## CaTcF6 [Fm-3m]
r²SCAN results
energy relative to the P312 structure: -9.00 meV/atom